Calculated properties

Formula  System  Functional  Remark  Base-10 logarithm of the binding constant K at 25 °C  ΔG°_rxn(25 °C) [kJ/mol]
binding of SO3²⁻ to [Co(H2O)6]²⁺ yielding [Co(SO3)(H2O)5] + H2O in aqueous solution  ligand, in any protonation state: sulfite  ωB97M-V/SMD//B3LYP-D4 with no outer waters  this method missed its lab check; the method's mean absolute error on like measurements is 8.1 log units  15.1  -86.1